Calculated properties

Sn3Si3N8 (R3) was studied in mBJ (remark: doubtful), where its hole mass (harmonic mean over directions) equals 1.941 m_e. InGa$_{2}$AlO$_{6}$ (R3) (+2.4% biaxial strain in the (0001) plane) was studied in revTPSS (remark: doubtful), where its hole mass (harmonic mean over directions) equals 1.712 m_e.